DFT results

We ran LAK on r²SCAN geometries on an H atom (neighbours Zn at 1.59 Å (which has 4 O), In at 2.15 Å (4 O); nearest O at 2.61 and 2.62 Å) at interstitial H (charge -1; as H on metal; nearest metals Zn at 1.6 Å, In at 2.1 Å, Zn at 2.8 Å, In at 3.0 Å and Ga at 3.3 Å) in amorphous InGaZnO4 (remark: such values missed their lab check, which had only other elements; a learned potential made the glass; usually not the lowest form at this charge) and found that its ²H C_Q is 0.068 MHz and its EFG asymmetry parameter η is 0.17.